## GaN (gallium(III) nitride) (P42/mnm, no. 136)
HSE06 hybrid DFT results
computed least direct gap: 3.19 eV
measured: GaN (P63mc): band gap 3.5 eV (bulk)

## SiC (P6cc)
r2SCAN meta-GGA results
computed band gap: 2.98 eV
measured: SiC (2H, P63mc): band gap 3.3 eV (indirect)

## CsNaHg2F6 (Pmc21, no. 26)
HSE06 hybrid DFT results
computed least direct gap: 3.07 eV

## BePO2N (Cc, no. 9), temperature: 300
r2SCAN meta-GGA results
lattice thermal conductivity along c at 300 K by the Boltzmann equation in r2SCAN: 56.10 W/(m K)